CsHgBrI2 (P21/m), (001) surface, 8.2 Å film / LDA / conduction band minimum below the vacuum level: 3.8 eV
Ti2NbSn (Cmcm), (010) surface plane, 9.6 Å film / vdW-DF3-opt2 / workfunction: 4.6 eV
Ba2GeAs2 (P21/c), Sb incorporated on the Ge sublattice (Sb_Ge), 1 in 8 / PBEsol / energy of substitution: 0.5 eV
HfPd5Cu2 (C2/m) / r²SCAN / density of states within about 0.4 eV of the Fermi energy: 0.256 states/eV per atom
Hf4ZnInN2 (P-6m2), neutral Hf-on-In antisite, 32-atom cell / r2SCAN+SOC / density of states within about 0.4 eV of the Fermi energy: 0.401 states/eV per atom
YCuO2 (C2/m) / PBEsol / volume per atom: 15 A^3/atom
RuPd2NiGe2 (P42/nmc), (001) surface plane, 6.4 Å film / PBEsol / workfunction: 4.8 eV
Al3In2GaP4As2 (Cm) / r²SCAN / volume per atom: 23 A^3/atom